Computed values

SiO2 on Si(110), Si atom (bonded to 2 O at 1.61 to 1.62 Å and 2 Si at 2.31 to 2.35 Å; bonded to the added O; 0.9 Å into the Si from the interface) at interstitial O (charge 0; 0.3 Å into the Si from the interface) in a stack by HSE06 ΔSCF (remark: atoms' shifts narrowly missed their lab check; one small model of the interface; the frozen core made Si's shifts 12% too large in test molecules) → core-level Si 2p binding-energy shift (relative to the same atom without the defect) 0.56 eV
a-GaZnO (Ga:Zn = 2:1), O atom (bonded to 2 Ga and 1 Zn; 1.62 Å from the defect) at interstitial H (charge +1; as a hydroxyl; nearest metals Ga at 2.4 Å, Zn at 2.5 Å, Zn at 2.6 Å, Ga at 2.7 Å and Ga at 3.0 Å) by r²SCAN (remark: not checked against measurements; a learned potential made the glass; includes a lasting rearrangement of the glass; without the cell's charged background, about 0.2 eV higher per unit of positive charge; with the core hole its sign may differ) → initial-state O 1s binding-energy shift (relative to its element's mean in the defect-free film) -0.27 eV, initial-state O 1s binding-energy shift (relative to the same atom without the defect) 0.02 eV
Ru (P63/mmc), randomly placed As atoms on Ru sites, 12.0 per 100 lattice sites by GGA-PBEsol → shortest distance from As to the nearest As 2.77 Å, shortest distance from As to the nearest Ru 2.39 Å, shortest distance from Ru to the nearest Ru 2.52 Å
aqueous [MoO3(C6H5O3)(H2O)]⁻ ion, distorted octahedral, singlet, ligand bound by 1 carbonyl O and 1 phenolic O; ligand, in any protonation state: maltolate by B3LYP-D4/C-PCM with no outer waters → highest harmonic wavenumber 3835 cm-1
aluminum arsenide (#216), Cu_i at the 90° As-core Shockley partial, Burgers vector 1/6⟨112⟩, line along ⟨110⟩, glide plane (111), core structure: glide set, with the double-period reconstruction, one defect per 16.1 Å of line by HSE06 on r2SCAN geometries (remark: the same calculation in r2SCAN missed its lab check in Si; includes the potential of a charged line, which depends on the cell) → binding energy to the dislocation (positive if they attract, Fermi level 0.77 eV above the valence band) -0.04 eV, binding energy to the dislocation (positive if they attract, Fermi level 1.45 eV above the valence band) 2.06 eV
Al-W co-doped m-HfO2 (P21/c), 6.25 cat% Al and 3.12 cat% W, fully relaxed, single Hf29Al2WO64 SQS by LDA → mean static permittivity (at fixed strain) 18.0, lowest principal static permittivity (at fixed strain) 14.8, middle principal static permittivity (at fixed strain) 18.7, highest principal static permittivity (at fixed strain) 20.6
bare Re(0001), ordered monolayer of the amine C12H27N (R-NH2 → RNH2*, R = dodecyl), 3.81 molecules per nm², 1 per cell by r2SCAN+rVV10 on rev-vdW-DF2 geometries (remark: this kind of calculation missed its lab check; such changes were mostly too negative) → change in work function on coating -2.80 eV
triniobium aluminide (#223), freestanding NW (wire axis ∥ [110], D = 0.92 nm), 28 atoms/cell, cell formula Al7Nb21 by r²SCAN (remark: not checked against measurements; magnetic here, unlike the bulk, perhaps spuriously) → excess energy over the bulk crystal (0 K) 1.112 eV/atom, excess energy per nominal surface area (0 K) 2.33 J/m²